Relaxed structures from a DFT study of these cases:
- MoCl5 adsorbed on a full inhibitor layer of diethyl disulfide (bound by Et2S2 → 2 C2H5S*; 2.8 per nm²) on bare TiN(100)
- the reaction [C2H5S]* + MoCl5 → Cl* + [C2H5S]MoCl4* at a full inhibitor layer of diethyl disulfide (bound by Et2S2 → 2 C2H5S*; 2.8 per nm²) on bare TiN(100)
- the reaction MoCl5 → MoCl4* + Cl* at a full inhibitor layer of diethyl disulfide (bound by Et2S2 → 2 C2H5S*; 2.8 per nm²) on bare TiN(100)
- MoCl5 adsorbed on a full inhibitor layer of diethyl disulfide (bound by Et2S2 → 2 C2H5S*; 2.8 per nm²), less one molecule per cell, on bare TiN(100)
- the reaction [C2H5S]* + MoCl5 → Cl* + [C2H5S]MoCl4* at a full inhibitor layer of diethyl disulfide (bound by Et2S2 → 2 C2H5S*; 2.8 per nm²), less one molecule per cell, on bare TiN(100)

They can include metastable forms and reference structures, such as a clean host or a free molecule. Learned potentials proposed many of the starting structures, and made any amorphous part.

A slab (C20Cl5H50MoN80S10Ti80, net moment 1.9 μB), relaxed in r2SCAN+rVV10 with the first 80 atoms held:
246
Lattice="13.3585 0 0 0 13.3585 0 0 0 27.5" pbc="T T F"
N 0 0 6
N 6.679 0 6
Ti 4.676 0.668 6
Ti 11.355 0.668 6
N 2.672 1.336 6
N 9.351 1.336 6
Ti 0.668 2.004 6
Ti 7.347 2.004 6
N 5.343 2.672 6
N 12.023 2.672 6
Ti 3.34 3.34 6
Ti 10.019 3.34 6
N 1.336 4.008 6
N 8.015 4.008 6
Ti 6.011 4.676 6
Ti 12.691 4.676 6
N 4.008 5.343 6
N 10.687 5.343 6
Ti 2.004 6.011 6
Ti 8.683 6.011 6
N 0 6.679 6
N 6.679 6.679 6
Ti 4.676 7.347 6
Ti 11.355 7.347 6
N 2.672 8.015 6
N 9.351 8.015 6
Ti 0.668 8.683 6
Ti 7.347 8.683 6
N 5.343 9.351 6
N 12.023 9.351 6
Ti 3.34 10.019 6
Ti 10.019 10.019 6
N 1.336 10.687 6
N 8.015 10.687 6
Ti 6.011 11.355 6
Ti 12.691 11.355 6
N 4.008 12.023 6
N 10.687 12.023 6
Ti 2.004 12.691 6
Ti 8.683 12.691 6
Ti 0 0 8.112
Ti 6.679 0 8.112
N 4.676 0.668 8.112
N 11.355 0.668 8.112
Ti 2.672 1.336 8.112
Ti 9.351 1.336 8.112
N 0.668 2.004 8.112
N 7.347 2.004 8.112
Ti 5.343 2.672 8.112
Ti 12.023 2.672 8.112
N 3.34 3.34 8.112
N 10.019 3.34 8.112
Ti 1.336 4.008 8.112
Ti 8.015 4.008 8.112
N 6.011 4.676 8.112
N 12.691 4.676 8.112
Ti 4.008 5.343 8.112
Ti 10.687 5.343 8.112
N 2.004 6.011 8.112
N 8.683 6.011 8.112
Ti 0 6.679 8.112
Ti 6.679 6.679 8.112
N 4.676 7.347 8.112
N 11.355 7.347 8.112
Ti 2.672 8.015 8.112
Ti 9.351 8.015 8.112
N 0.668 8.683 8.112
N 7.347 8.683 8.112
Ti 5.343 9.351 8.112
Ti 12.023 9.351 8.112
N 3.34 10.019 8.112
N 10.019 10.019 8.112
Ti 1.336 10.687 8.112
Ti 8.015 10.687 8.112
N 6.011 11.355 8.112
N 12.691 11.355 8.112
Ti 4.008 12.023 8.112
Ti 10.687 12.023 8.112
N 2.004 12.691 8.112
N 8.683 12.691 8.112
Ti 11.348 0.644 10.227
Ti 4.641 0.677 10.217
Ti 0.692 1.999 10.231
Ti 7.374 1.966 10.216
N 5.345 2.687 10.246
N 12.031 2.661 10.233
Ti 9.996 3.294 10.207
Ti 3.299 3.391 10.219
Ti 6.055 4.715 10.225
Ti 12.753 4.672 10.209
N 10.692 5.329 10.248
Ti 2.013 6.014 10.243
Ti 8.663 6.024 10.235
Ti 4.676 7.342 10.222
Ti 11.333 7.355 10.236
Ti 7.378 8.616 10.226
N 5.341 9.354 10.24
Ti 10.02 10.012 10.216
Ti 3.29 10.054 10.234
N 8.009 10.682 10.237
Ti 6.001 11.378 10.187
Ti 2.003 12.685 10.243
Ti 8.686 12.734 10.22
N 6.662 0.003 10.251
N 9.359 1.326 10.281
N 2.668 1.352 10.26
N 1.341 4.014 10.271
N 8.022 3.994 10.252
N 4.026 5.355 10.254
N 0.001 6.681 10.272
N 6.681 6.681 10.289
N 2.668 8.029 10.264
N 9.353 8.007 10.283
Ti 0.654 8.684 10.25
N 12.012 9.344 10.265
N 1.325 10.688 10.29
Ti 12.707 11.336 10.256
N 4.006 12.035 10.265
N 10.684 12.017 10.265
N 0.002 13.349 10.277
Ti 5.34 2.674 12.211
Ti 12.039 2.651 12.213
N 10.083 3.322 12.249
Ti 10.69 5.331 12.213
Ti 5.34 9.354 12.205
Ti 8.005 10.684 12.201
N 6.026 11.304 12.216
N 11.394 0.687 12.284
N 4.634 0.754 12.27
N 7.303 1.947 12.294
N 0.631 2.002 12.316
N 3.379 3.402 12.265
N 6.078 4.633 12.297
N 12.676 4.633 12.257
N 8.713 5.948 12.308
N 2.064 6.028 12.326
N 11.349 7.268 12.315
N 4.674 7.416 12.278
N 0.606 8.673 12.311
N 7.33 8.715 12.328
N 3.377 10.082 12.307
N 9.958 10.059 12.251
N 12.643 11.315 12.329
N 2.061 12.721 12.288
N 8.609 12.68 12.284
Ti 2.642 1.415 12.367
Ti 8.027 3.939 12.353
Ti 4.038 5.393 12.358
Ti 0.028 6.624 12.374
Ti 2.637 8.063 12.372
Ti 11.98 9.339 12.369
Ti 4.04 12.083 12.356
Ti 10.666 12.07 12.375
Ti 0.035 13.289 12.385
Ti 6.647 13.334 12.363
Ti 9.349 1.323 12.668
Ti 1.347 4.029 12.729
Ti 6.681 6.647 12.687
Ti 9.354 8.021 12.682
Ti 1.362 10.673 12.713
S 8.5 2.852 14.547
S 10.74 9.11 14.538
S 5.601 12.516 14.514
S 2.39 2.703 14.586
H 10.094 4.654 14.627
S 0.309 5.353 14.601
S 5.024 6.08 14.575
S 1.96 8.988 14.582
S 0.919 12.246 14.607
S 10.281 13.221 14.565
H 11.547 2.571 14.672
S 8.144 7.127 14.657
H 8.437 11.721 14.942
H 5.699 3.806 14.986
H 6.664 8.993 14.991
H 4.062 10.1 14.953
H 4.364 1.071 15.309
C 9.869 3.805 15.292
H 2.342 6.419 15.318
H 12.152 11.367 15.289
H 0.464 1.505 15.401
H 11.096 6.893 15.4
H 6.112 1.277 15.51
C 8.922 12.495 15.543
C 5.281 0.574 15.632
C 11.112 3.006 15.586
C 5.697 4.716 15.594
H 12.516 7.919 15.577
C 7.441 8.527 15.608
C 3.423 9.455 15.567
C 11.434 7.887 15.703
H 8.253 9.25 15.722
H 8.193 13.293 15.7
C 1.166 2.212 15.848
H 6.738 4.97 15.803
C 1.597 5.8 15.818
H 3.962 8.523 15.759
C 13.11 11.489 15.792
H 11.862 3.653 16.036
H 0.148 10.493 16.006
H 0.615 3.119 16.101
H 2.08 4.855 16.067
H 9.458 4.254 16.202
H 10.912 2.168 16.255
H 3.927 4.136 16.693
H 2.562 11.108 16.665
H 10.126 11.134 16.713
H 2.334 0.684 16.839
H 6.054 7.411 16.838
C 4.934 4.501 16.886
H 0.699 7.475 16.867
C 3.053 10.153 16.863
C 9.408 11.941 16.868
H 12.562 13.303 16.856
C 6.891 8.099 16.955
C 5.187 0.117 17.077
C 1.843 1.629 17.074
C 1.056 6.465 17.069
C 11.026 8.192 17.133
C 12.974 12.313 17.058
H 4.365 12.772 17.214
H 9.941 8.166 17.25
H 11.381 9.176 17.444
H 3.954 10.348 17.449
H 8.558 11.538 17.426
H 6.112 12.991 17.396
H 2.591 2.315 17.475
H 5.471 3.766 17.49
H 4.875 5.419 17.474
H 0.243 5.888 17.512
H 6.538 8.981 17.496
H 2.384 9.537 17.467
H 9.869 12.72 17.477
H 7.649 7.602 17.561
H 0.574 12.433 17.563
H 5.019 0.976 17.73
Cl 8.224 1.953 17.829
H 1.858 6.536 17.808
H 11.444 7.442 17.807
H 12.291 11.817 17.751
H 1.097 1.45 17.851
Cl 11.301 4.605 18.579
Cl 8.091 5.06 18.713
Cl 11.099 1.424 19.25
Mo 9.566 3.235 19.169
Cl 9.086 3.177 21.344

A slab (C20Cl5H50MoN80S10Ti80, net moment 1.9 μB), relaxed in r2SCAN+rVV10 with the first 80 atoms held:
246
Lattice="13.3585 0 0 0 13.3585 0 0 0 27.5" pbc="T T F"
N 0 0 6
N 6.679 0 6
Ti 4.676 0.668 6
Ti 11.355 0.668 6
N 2.672 1.336 6
N 9.351 1.336 6
Ti 0.668 2.004 6
Ti 7.347 2.004 6
N 5.343 2.672 6
N 12.023 2.672 6
Ti 3.34 3.34 6
Ti 10.019 3.34 6
N 1.336 4.008 6
N 8.015 4.008 6
Ti 6.011 4.676 6
Ti 12.691 4.676 6
N 4.008 5.343 6
N 10.687 5.343 6
Ti 2.004 6.011 6
Ti 8.683 6.011 6
N 0 6.679 6
N 6.679 6.679 6
Ti 4.676 7.347 6
Ti 11.355 7.347 6
N 2.672 8.015 6
N 9.351 8.015 6
Ti 0.668 8.683 6
Ti 7.347 8.683 6
N 5.343 9.351 6
N 12.023 9.351 6
Ti 3.34 10.019 6
Ti 10.019 10.019 6
N 1.336 10.687 6
N 8.015 10.687 6
Ti 6.011 11.355 6
Ti 12.691 11.355 6
N 4.008 12.023 6
N 10.687 12.023 6
Ti 2.004 12.691 6
Ti 8.683 12.691 6
Ti 0 0 8.112
Ti 6.679 0 8.112
N 4.676 0.668 8.112
N 11.355 0.668 8.112
Ti 2.672 1.336 8.112
Ti 9.351 1.336 8.112
N 0.668 2.004 8.112
N 7.347 2.004 8.112
Ti 5.343 2.672 8.112
Ti 12.023 2.672 8.112
N 3.34 3.34 8.112
N 10.019 3.34 8.112
Ti 1.336 4.008 8.112
Ti 8.015 4.008 8.112
N 6.011 4.676 8.112
N 12.691 4.676 8.112
Ti 4.008 5.343 8.112
Ti 10.687 5.343 8.112
N 2.004 6.011 8.112
N 8.683 6.011 8.112
Ti 0 6.679 8.112
Ti 6.679 6.679 8.112
N 4.676 7.347 8.112
N 11.355 7.347 8.112
Ti 2.672 8.015 8.112
Ti 9.351 8.015 8.112
N 0.668 8.683 8.112
N 7.347 8.683 8.112
Ti 5.343 9.351 8.112
Ti 12.023 9.351 8.112
N 3.34 10.019 8.112
N 10.019 10.019 8.112
Ti 1.336 10.687 8.112
Ti 8.015 10.687 8.112
N 6.011 11.355 8.112
N 12.691 11.355 8.112
Ti 4.008 12.023 8.112
Ti 10.687 12.023 8.112
N 2.004 12.691 8.112
N 8.683 12.691 8.112
N 6.662 0.003 10.247
Ti 11.348 0.644 10.226
Ti 4.641 0.678 10.213
Ti 0.692 2.001 10.23
Ti 7.373 1.966 10.214
N 5.345 2.688 10.245
N 12.031 2.661 10.231
Ti 9.996 3.294 10.206
Ti 3.299 3.391 10.222
Ti 6.054 4.715 10.224
Ti 12.752 4.673 10.21
N 10.692 5.328 10.248
Ti 2.013 6.012 10.243
Ti 8.663 6.023 10.235
Ti 4.677 7.341 10.222
Ti 11.332 7.355 10.234
Ti 7.378 8.615 10.225
Ti 0.652 8.682 10.248
N 5.341 9.355 10.239
Ti 10.02 10.01 10.215
Ti 3.291 10.054 10.231
N 8.009 10.682 10.236
Ti 6.001 11.379 10.188
Ti 2.004 12.687 10.242
Ti 8.687 12.734 10.217
N 9.359 1.326 10.281
N 2.668 1.354 10.259
N 1.342 4.013 10.273
N 8.022 3.994 10.251
N 4.026 5.355 10.255
N 0.001 6.68 10.272
N 6.681 6.68 10.288
N 2.668 8.028 10.265
N 9.353 8.006 10.283
N 12.011 9.343 10.263
N 1.325 10.688 10.292
Ti 12.707 11.334 10.253
N 4.007 12.036 10.265
N 10.684 12.017 10.264
N 0.002 13.349 10.277
Ti 5.341 2.673 12.21
Ti 12.039 2.651 12.213
N 10.082 3.322 12.247
Ti 10.69 5.33 12.214
Ti 5.339 9.356 12.203
Ti 8.004 10.684 12.2
N 6.026 11.305 12.224
N 11.395 0.686 12.283
N 4.634 0.754 12.262
N 7.304 1.947 12.292
N 0.63 2.002 12.315
N 3.378 3.404 12.278
N 6.078 4.633 12.296
N 12.675 4.632 12.262
N 8.713 5.948 12.309
N 2.066 6.03 12.325
N 11.349 7.267 12.315
N 4.674 7.417 12.28
N 0.605 8.67 12.311
N 7.331 8.714 12.327
N 3.38 10.084 12.299
N 9.958 10.058 12.253
N 12.638 11.314 12.323
N 2.061 12.723 12.285
N 8.609 12.68 12.281
Ti 2.642 1.418 12.378
Ti 8.025 3.938 12.353
Ti 4.04 5.391 12.36
Ti 0.026 6.624 12.377
Ti 2.639 8.059 12.371
Ti 11.98 9.337 12.368
Ti 4.041 12.087 12.355
Ti 10.668 12.066 12.376
Ti 0.035 13.29 12.384
Ti 6.651 13.336 12.359
Ti 9.348 1.322 12.666
Ti 1.346 4.027 12.734
Ti 6.683 6.649 12.689
Ti 9.357 8.022 12.683
Ti 1.36 10.665 12.699
S 8.489 2.851 14.547
S 10.749 9.112 14.541
S 5.595 12.573 14.519
H 11.486 2.551 14.639
S 2.361 2.65 14.605
H 10.066 4.668 14.63
S 0.334 5.368 14.606
S 5.029 6.079 14.576
S 1.97 9.009 14.573
S 0.925 12.219 14.584
S 10.285 13.217 14.563
S 8.147 7.131 14.657
H 4.773 1.44 14.881
H 4.029 10.2 14.928
H 5.769 3.824 14.986
H 6.675 9.006 14.984
H 8.456 11.699 14.954
H 0.173 1.879 15.239
H 2.342 6.524 15.235
C 9.852 3.812 15.289
H 12.175 11.354 15.342
H 11.07 6.901 15.431
C 5.24 0.691 15.529
C 3.444 9.499 15.533
C 8.936 12.482 15.55
C 11.102 3.015 15.562
C 5.711 4.726 15.602
H 12.522 7.891 15.555
C 7.446 8.535 15.606
C 11.443 7.89 15.708
H 4.031 8.586 15.668
H 8.261 9.254 15.724
H 8.2 13.272 15.706
C 1.125 1.969 15.768
H 6.736 5.013 15.849
C 1.655 5.867 15.765
C 13.141 11.513 15.821
H 6.203 1.088 15.863
H 1.465 0.956 15.971
H 11.878 3.663 15.964
H 2.193 4.948 15.988
H 0.193 10.534 16.082
H 9.445 4.252 16.205
H 10.921 2.192 16.255
H 3.395 13.302 16.363
H 3.942 4.039 16.646
C 4.335 0.379 16.706
H 2.521 11.044 16.735
H 10.162 11.14 16.721
H 12.554 0.008 16.789
H 6.051 7.422 16.832
H 0.734 7.507 16.85
H 0.559 3.737 16.901
C 4.919 4.467 16.869
C 3.087 10.122 16.871
C 9.437 11.94 16.875
C 1.138 6.512 17.038
C 6.889 8.11 16.95
C 13.017 12.41 17.039
C 0.978 2.746 17.061
C 11.08 8.229 17.142
H 4.115 1.294 17.261
H 9.998 8.236 17.286
H 11.471 9.207 17.428
H 3.999 10.366 17.42
H 8.594 11.534 17.442
H 4.811 13.032 17.388
H 5.48 3.767 17.492
H 4.784 5.381 17.451
H 0.365 5.909 17.517
H 6.533 8.993 17.488
H 2.496 9.436 17.48
H 0.63 12.605 17.499
H 9.894 12.729 17.474
H 1.937 2.852 17.574
H 7.644 7.614 17.56
H 0.293 2.213 17.727
H 1.966 6.616 17.744
Cl 8.236 1.941 17.838
H 11.493 7.477 17.817
H 12.384 11.933 17.791
Cl 11.298 4.633 18.526
Cl 8.086 5.069 18.662
Mo 9.575 3.26 19.144
Cl 11.119 1.458 19.257
Cl 9.1 3.241 21.321

A slab (C20H50N80S10Ti80), relaxed in r2SCAN+rVV10 with the first 80 atoms held:
240
Lattice="13.3585 0 0 0 13.3585 0 0 0 25" pbc="T T F"
N 0 0 6
N 6.679 0 6
Ti 4.676 0.668 6
Ti 11.355 0.668 6
N 2.672 1.336 6
N 9.351 1.336 6
Ti 0.668 2.004 6
Ti 7.347 2.004 6
N 5.343 2.672 6
N 12.023 2.672 6
Ti 3.34 3.34 6
Ti 10.019 3.34 6
N 1.336 4.008 6
N 8.015 4.008 6
Ti 6.011 4.676 6
Ti 12.691 4.676 6
N 4.008 5.343 6
N 10.687 5.343 6
Ti 2.004 6.011 6
Ti 8.683 6.011 6
N 0 6.679 6
N 6.679 6.679 6
Ti 4.676 7.347 6
Ti 11.355 7.347 6
N 2.672 8.015 6
N 9.351 8.015 6
Ti 0.668 8.683 6
Ti 7.347 8.683 6
N 5.343 9.351 6
N 12.023 9.351 6
Ti 3.34 10.019 6
Ti 10.019 10.019 6
N 1.336 10.687 6
N 8.015 10.687 6
Ti 6.011 11.355 6
Ti 12.691 11.355 6
N 4.008 12.023 6
N 10.687 12.023 6
Ti 2.004 12.691 6
Ti 8.683 12.691 6
Ti 0 0 8.112
Ti 6.679 0 8.112
N 4.676 0.668 8.112
N 11.355 0.668 8.112
Ti 2.672 1.336 8.112
Ti 9.351 1.336 8.112
N 0.668 2.004 8.112
N 7.347 2.004 8.112
Ti 5.343 2.672 8.112
Ti 12.023 2.672 8.112
N 3.34 3.34 8.112
N 10.019 3.34 8.112
Ti 1.336 4.008 8.112
Ti 8.015 4.008 8.112
N 6.011 4.676 8.112
N 12.691 4.676 8.112
Ti 4.008 5.343 8.112
Ti 10.687 5.343 8.112
N 2.004 6.011 8.112
N 8.683 6.011 8.112
Ti 0 6.679 8.112
Ti 6.679 6.679 8.112
N 4.676 7.347 8.112
N 11.355 7.347 8.112
Ti 2.672 8.015 8.112
Ti 9.351 8.015 8.112
N 0.668 8.683 8.112
N 7.347 8.683 8.112
Ti 5.343 9.351 8.112
Ti 12.023 9.351 8.112
N 3.34 10.019 8.112
N 10.019 10.019 8.112
Ti 1.336 10.687 8.112
Ti 8.015 10.687 8.112
N 6.011 11.355 8.112
N 12.691 11.355 8.112
Ti 4.008 12.023 8.112
Ti 10.687 12.023 8.112
N 2.004 12.691 8.112
N 8.683 12.691 8.112
Ti 11.346 0.641 10.221
Ti 4.646 0.678 10.217
Ti 0.693 1.997 10.224
Ti 7.373 1.97 10.221
N 5.345 2.687 10.246
N 12.03 2.661 10.228
Ti 9.991 3.295 10.205
Ti 3.301 3.39 10.223
Ti 6.055 4.711 10.227
Ti 12.752 4.674 10.203
N 10.691 5.329 10.246
N 4.024 5.353 10.249
Ti 2.011 6.013 10.237
Ti 8.663 6.02 10.236
Ti 4.675 7.339 10.224
Ti 11.332 7.357 10.235
Ti 7.378 8.619 10.227
Ti 0.654 8.685 10.248
N 5.342 9.354 10.239
Ti 10.022 10.015 10.217
Ti 3.293 10.052 10.232
N 8.011 10.685 10.236
Ti 6.003 11.381 10.189
Ti 2.004 12.683 10.242
Ti 8.686 12.738 10.22
N 6.665 0.005 10.251
N 9.357 1.328 10.282
N 2.67 1.351 10.257
N 1.341 4.012 10.272
N 8.021 3.995 10.252
N 0 6.682 10.268
N 6.68 6.68 10.298
N 2.669 8.028 10.262
N 9.352 8.007 10.286
N 12.013 9.344 10.261
N 1.327 10.687 10.291
Ti 12.708 11.334 10.254
N 4.007 12.034 10.264
N 10.684 12.017 10.259
N 0.003 13.347 10.272
Ti 12.039 2.646 12.196
Ti 5.342 2.678 12.213
Ti 10.69 5.336 12.209
Ti 5.344 9.353 12.202
Ti 8.008 10.687 12.199
N 6.026 11.308 12.228
N 4.636 0.747 12.275
N 11.391 0.689 12.274
N 0.624 1.998 12.301
N 7.312 1.956 12.316
N 10.079 3.316 12.26
N 3.374 3.394 12.288
N 6.072 4.635 12.293
N 12.673 4.631 12.251
N 8.717 5.949 12.314
N 2.052 6.025 12.324
N 11.35 7.269 12.313
N 4.675 7.415 12.291
N 0.608 8.672 12.313
N 7.331 8.723 12.32
N 3.376 10.078 12.307
N 9.96 10.062 12.253
N 12.647 11.316 12.329
Ti 4.041 12.081 12.343
N 2.057 12.716 12.293
N 8.62 12.685 12.301
Ti 2.64 1.413 12.355
Ti 8.039 3.94 12.356
Ti 4.017 5.393 12.352
Ti 0.031 6.622 12.359
Ti 2.639 8.065 12.366
Ti 11.981 9.339 12.358
Ti 10.666 12.082 12.363
Ti 0.041 13.279 12.374
Ti 6.656 13.342 12.361
Ti 6.67 6.631 12.646
Ti 9.347 1.332 12.679
Ti 1.336 4.019 12.714
Ti 9.346 8.02 12.657
Ti 1.362 10.665 12.709
S 10.737 9.098 14.535
S 5.649 12.563 14.547
S 2.274 2.646 14.603
S 8.508 2.903 14.612
H 10.664 3.975 14.639
S 0.273 5.326 14.608
S 4.926 5.989 14.589
S 8.099 7.149 14.649
S 1.973 8.966 14.596
S 0.918 12.221 14.627
S 10.377 13.247 14.574
H 5.921 3.819 14.759
H 6.616 9.029 14.908
H 4.022 10.179 14.938
H 4.493 1.238 15.102
H 8.298 12.134 15.054
H 12.151 11.277 15.188
H 0.305 1.422 15.272
H 11.202 6.864 15.281
C 9.878 3.824 15.393
H 2.272 6.409 15.385
C 5.347 4.44 15.455
C 7.386 8.579 15.544
C 3.447 9.472 15.545
C 5.292 0.666 15.582
H 6.194 1.285 15.593
H 4.399 3.934 15.649
H 9.478 4.808 15.65
H 12.524 7.97 15.618
H 8.194 9.309 15.646
C 9.188 12.372 15.643
C 0.928 2.186 15.745
C 11.44 7.858 15.665
H 4.046 8.568 15.683
C 13.074 11.426 15.746
C 1.549 5.74 15.849
H 0.323 3.085 15.877
H 9.676 11.429 15.909
H 0.123 10.439 15.982
H 2.064 4.799 16.058
H 10.869 2.154 16.35
H 7.083 5.149 16.539
H 8.318 0.742 16.613
C 10.464 3.133 16.611
C 6.14 4.636 16.733
H 2.497 11.008 16.73
H 5.975 7.514 16.788
H 12.432 13.22 16.77
H 2.035 0.77 16.946
C 6.808 8.207 16.897
C 3.084 10.1 16.879
C 8.809 13.164 16.881
C 4.891 0.267 16.99
H 11.272 3.745 17.023
H 0.585 7.336 16.958
C 12.82 12.229 17.008
H 4.009 12.983 16.972
C 1.486 1.703 17.071
C 0.983 6.336 17.124
H 9.838 7.909 17.115
C 10.921 8.037 17.08
H 6.37 3.661 17.172
H 9.706 2.995 17.385
H 6.445 9.107 17.4
H 3.991 10.369 17.425
H 9.689 0.043 17.482
H 2.162 2.445 17.501
H 5.575 5.217 17.465
H 0.189 5.71 17.54
H 7.559 7.74 17.536
H 11.159 9.032 17.463
H 2.504 9.408 17.494
H 8.123 12.578 17.498
H 5.696 13.081 17.486
H 4.656 1.153 17.585
H 12.075 11.716 17.624
H 0.37 12.343 17.601
H 11.373 7.298 17.747
H 0.674 1.529 17.782
H 1.777 6.415 17.872

A slab (C20Cl5H50MoN80S10Ti80, net moment 2.6 μB), relaxed in r2SCAN+rVV10 with the first 80 atoms held:
246
Lattice="13.3585 0 0 0 13.3585 0 0 0 27.5" pbc="T T F"
N 0 0 6
N 6.679 0 6
Ti 4.676 0.668 6
Ti 11.355 0.668 6
N 2.672 1.336 6
N 9.351 1.336 6
Ti 0.668 2.004 6
Ti 7.347 2.004 6
N 5.343 2.672 6
N 12.023 2.672 6
Ti 3.34 3.34 6
Ti 10.019 3.34 6
N 1.336 4.008 6
N 8.015 4.008 6
Ti 6.011 4.676 6
Ti 12.691 4.676 6
N 4.008 5.343 6
N 10.687 5.343 6
Ti 2.004 6.011 6
Ti 8.683 6.011 6
N 0 6.679 6
N 6.679 6.679 6
Ti 4.676 7.347 6
Ti 11.355 7.347 6
N 2.672 8.015 6
N 9.351 8.015 6
Ti 0.668 8.683 6
Ti 7.347 8.683 6
N 5.343 9.351 6
N 12.023 9.351 6
Ti 3.34 10.019 6
Ti 10.019 10.019 6
N 1.336 10.687 6
N 8.015 10.687 6
Ti 6.011 11.355 6
Ti 12.691 11.355 6
N 4.008 12.023 6
N 10.687 12.023 6
Ti 2.004 12.691 6
Ti 8.683 12.691 6
Ti 0 0 8.112
Ti 6.679 0 8.112
N 4.676 0.668 8.112
N 11.355 0.668 8.112
Ti 2.672 1.336 8.112
Ti 9.351 1.336 8.112
N 0.668 2.004 8.112
N 7.347 2.004 8.112
Ti 5.343 2.672 8.112
Ti 12.023 2.672 8.112
N 3.34 3.34 8.112
N 10.019 3.34 8.112
Ti 1.336 4.008 8.112
Ti 8.015 4.008 8.112
N 6.011 4.676 8.112
N 12.691 4.676 8.112
Ti 4.008 5.343 8.112
Ti 10.687 5.343 8.112
N 2.004 6.011 8.112
N 8.683 6.011 8.112
Ti 0 6.679 8.112
Ti 6.679 6.679 8.112
N 4.676 7.347 8.112
N 11.355 7.347 8.112
Ti 2.672 8.015 8.112
Ti 9.351 8.015 8.112
N 0.668 8.683 8.112
N 7.347 8.683 8.112
Ti 5.343 9.351 8.112
Ti 12.023 9.351 8.112
N 3.34 10.019 8.112
N 10.019 10.019 8.112
Ti 1.336 10.687 8.112
Ti 8.015 10.687 8.112
N 6.011 11.355 8.112
N 12.691 11.355 8.112
Ti 4.008 12.023 8.112
Ti 10.687 12.023 8.112
N 2.004 12.691 8.112
N 8.683 12.691 8.112
Ti 11.342 0.642 10.199
Ti 4.664 0.681 10.237
Ti 0.7 1.995 10.226
Ti 7.372 1.977 10.212
N 5.345 2.686 10.25
N 12.03 2.661 10.22
Ti 9.989 3.295 10.195
Ti 3.306 3.376 10.224
Ti 6.045 4.708 10.235
Ti 12.755 4.671 10.196
N 10.689 5.331 10.242
Ti 2.021 6.015 10.25
Ti 8.656 6.043 10.225
Ti 4.702 7.369 10.238
Ti 11.337 7.362 10.228
Ti 0.658 8.691 10.232
Ti 3.302 10.028 10.231
Ti 9.99 10.003 10.242
Ti 6.031 11.341 10.217
N 4.007 12.029 10.242
Ti 1.982 12.679 10.227
Ti 8.673 12.728 10.241
N 6.665 0 10.251
N 2.676 1.344 10.263
N 9.352 1.328 10.26
N 1.347 4.011 10.274
N 8.021 4.003 10.252
N 4.027 5.361 10.265
N 0.004 6.679 10.266
N 6.681 6.685 10.285
N 2.672 8.02 10.276
N 9.35 8.012 10.273
Ti 7.361 8.65 10.257
N 12.004 9.345 10.26
N 5.343 9.361 10.258
N 1.326 10.686 10.254
N 8.013 10.689 10.267
Ti 12.706 11.325 10.25
N 10.681 12.011 10.276
N 13.356 13.345 10.262
N 11.382 0.677 12.206
Ti 12.04 2.637 12.189
Ti 5.342 2.663 12.226
N 12.666 4.626 12.221
Ti 10.695 5.332 12.199
Ti 4 12.051 12.236
N 4.647 0.699 12.344
N 0.618 1.986 12.299
N 7.32 1.976 12.269
N 10.083 3.319 12.26
N 3.384 3.393 12.296
Ti 8.031 3.958 12.349
N 6.08 4.643 12.306
N 2.057 6.026 12.336
N 8.713 5.965 12.28
N 11.341 7.266 12.299
N 4.681 7.411 12.259
N 0.615 8.668 12.277
N 7.348 8.687 12.322
N 9.975 10.041 12.268
N 3.312 10.074 12.275
N 12.662 11.309 12.326
N 6.004 11.366 12.264
Ti 10.65 12.096 12.346
N 2.037 12.699 12.272
N 8.664 12.724 12.304
Ti 6.663 0.002 12.39
Ti 2.646 1.406 12.369
Ti 4.031 5.382 12.371
Ti 0.035 6.619 12.359
Ti 2.638 8.086 12.375
Ti 11.99 9.327 12.37
Ti 5.343 9.365 12.435
Ti 8.005 10.697 12.368
Ti 0.05 13.276 12.368
Ti 9.357 1.374 12.71
Ti 1.333 4.016 12.697
Ti 6.686 6.655 12.725
Ti 9.38 8.01 12.756
Ti 1.323 10.659 12.785
S 0.183 5.291 14.547
S 10.637 0.334 14.56
S 2.229 2.666 14.608
S 8.452 2.873 14.573
S 4.983 6.111 14.579
S 1.645 9.012 14.634
S 10.872 9.066 14.578
S 0.967 12.276 14.622
H 4.936 1.812 14.692
S 8.29 6.874 14.683
Cl 5.207 9.493 14.66
Cl 8.179 10.77 14.778
H 10.076 4.621 14.93
S 6.311 13.237 14.891
H 5.476 3.801 15
H 10.729 3.014 15.311
H 0.441 1.241 15.369
C 9.861 3.669 15.426
C 5.369 1.28 15.549
H 0.029 2.956 15.472
H 12.616 7.724 15.515
C 5.592 4.716 15.578
H 1.917 6.589 15.585
H 11.045 6.921 15.632
C 0.806 2.219 15.681
H 6.664 4.872 15.709
H 12.182 11.961 15.655
C 11.567 7.871 15.77
H 13.203 10.548 15.829
H 2.094 4.863 15.851
C 1.379 5.685 15.865
H 3.228 10.375 15.869
C 13.192 11.635 15.906
H 3.498 0.275 15.957
H 6.088 1.933 16.045
H 6.868 8.308 15.975
C 9.76 0.159 16.143
H 8.842 0.749 16.067
C 2.486 9.629 16.143
C 7.852 7.881 16.152
H 8.566 8.701 16.176
H 9.557 12.438 16.231
H 3.799 7.924 16.445
C 4.27 0.839 16.487
H 1.694 10.128 16.696
H 3.841 4.319 16.788
Mo 7.424 12.09 16.762
H 3.816 1.725 16.93
C 9.528 3.907 16.887
C 4.885 4.606 16.917
H 8.679 4.581 16.98
C 3.082 8.53 17
H 11.089 1.542 17.153
C 1.154 2.234 17.161
C 0.716 5.808 17.225
C 11.403 8.395 17.189
H 4.668 0.221 17.29
C 10.6 0.583 17.336
H 0.164 6.741 17.32
C 0.251 12.119 17.286
H 1.786 1.394 17.439
H 9.273 2.976 17.394
H 1.666 3.154 17.447
H 10.382 4.361 17.399
H 0.025 4.983 17.408
H 2.305 7.881 17.403
H 10.377 8.691 17.399
H 12.029 9.272 17.36
H 0.118 13.194 17.381
H 5.372 3.842 17.53
H 4.916 5.552 17.461
H 7.179 6.281 17.469
C 7.896 7.103 17.451
H 1.299 11.901 17.496
Cl 5.609 10.936 17.56
H 11.361 13.199 17.555
H 0.234 2.172 17.749
H 8.89 6.703 17.653
H 3.608 8.987 17.841
H 11.689 7.627 17.912
H 1.476 5.788 18.011
H 12.997 11.636 18.053
Cl 7.192 0.544 18.24
H 9.959 0.674 18.214
Cl 8.946 10.918 18.159
H 7.64 7.792 18.26
